Simulation summary

Within DFT-r2SCAN, AuSrSi2 in P21/m is found to have an Au 5d orbital occupancy per atom of 9.6, a centroid of the occupied Au 5d PDOS (EF = 0) of -5.60 eV, a Si 3p orbital occupancy per atom of 3.2 and a centroid of the occupied Si 3p PDOS (EF = 0) of -3.50 eV.

Pt3La4Si in Pmm2 was studied in DFT-r2SCAN, where its mean Bader basin volume V_Bader of La equals 22.6 Å³, its mean Bader basin volume V_Bader of Pt equals 29.5 Å³ and its mean Bader basin volume V_Bader of Si equals 26.5 Å³.